DFT results

Task: estimate the GGA-PBE result for Sn3GeHfSiN8 (Pm, #6).
Answer: mean distance from Si to its 4 nearest neighbours 1.802 Å and mean distance from Hf to its 4 nearest neighbours 2.050 Å

Task: estimate the GGA-PBE result for indium incorporated on the cadmium sublattice in Al4ZnCdO8 (F-43m, #216) (1/4 substitution).
Answer: lattice constant a 8.353 Å, mean distance from the doped site to its 4 nearest neighbours 2.057 Å and change in volume per atom 0.570 %